Calculated properties

[DFT (r2SCAN)] Sc2InSe (P63/mmc): lowest antisite pair formation energy = 2.33 eV
[DFT (r2SCAN)] TlSr₃N (C2/m): lowest antisite pair formation energy = 2.25 eV
[DFT (r2SCAN)] Sn₄Fe (P4/mmm): lowest antisite pair formation energy = 2.60 eV
[DFT (r2SCAN)] MnP-type platinum monogermanide (Pnma): lowest antisite pair formation energy = 2.38 eV
[DFT (r2SCAN)] D019 InNi₃: lowest antisite pair formation energy = 1.27 eV
[DFT (r2SCAN)] RhOs₃ (P6̄m2): lowest antisite pair formation energy = 0.01 eV
[DFT (r2SCAN)] InHg₂AgS₄ (I4̄2m), elements: metals: lowest antisite pair formation energy = 0.18 eV
[DFT (r2SCAN)] BiNiHo (F4̄3m) (remark: another defect is cheaper): lowest antisite pair formation energy = 5.98 eV
[DFT (r2SCAN)] Ga₃Fe₂Mn (Cmmm): lowest antisite pair formation energy = 0.05 eV
[DFT (r2SCAN)] MgHg4Te5 (I-4m2): lowest antisite pair formation energy = 0.03 eV
[DFT (r2SCAN)] δ-Ga₃Ni₅: lowest antisite pair formation energy = 0.79 eV
[hybrid DFT (HSE06)] chalcopyrite silver indium sulfide: lowest antisite pair formation energy = 1.30 eV
[DFT (r2SCAN)] MnGe2 (I4/mcm): lowest antisite pair formation energy = 1.00 eV
[DFT (r2SCAN)] Ni₅Co₂₄ (I4̄3m): lowest antisite pair formation energy = -0.12 eV
[DFT (r2SCAN)] Fe3Ge (Pm-3m), elements: metals: lowest antisite pair formation energy = 1.81 eV
[DFT (r2SCAN)] cubic tin telluride: lowest antisite pair formation energy = 1.56 eV
[DFT (r2SCAN)] Zn₄MgTe₅ (P3m1): lowest antisite pair formation energy = -0.05 eV
[DFT (r2SCAN)] Be₅Te₃Se₂ (I4̄m2) (remark: another defect is cheaper): lowest antisite pair formation energy = 9.66 eV
[DFT (r2SCAN)] Au₃Pd₇Mn₂ (Fmmm): lowest antisite pair formation energy = -0.05 eV
[DFT (r2SCAN)] Cd₂Si₂As₃P (C2): lowest antisite pair formation energy = 1.75 eV
[DFT (r2SCAN)] NiTa₄Ge (P4/mcc): lowest antisite pair formation energy = -0.53 eV
[r²SCAN+rVV10] SnRb₂O₂ (P1̄): lowest antisite pair formation energy = 1.52 eV
[DFT (r2SCAN)] Nb3Zn3N (Fd-3m): lowest antisite pair formation energy = 3.02 eV
[DFT (r2SCAN)] Ni₁₃Fe₃ (P6̄m2): lowest antisite pair formation energy = -0.05 eV